DFT results

Q: What does rev-vdW-DF2 give for Al/Sc-terminated Al3Sc(111) with adsorbed AlI4 (remark: some starts fell apart, so it may be short-lived)?
A: The nearest-neighbour I_ads–Sc_surf distance is 3.08 Å and the longest Al–I bond in the adsorbed species is 2.63 Å.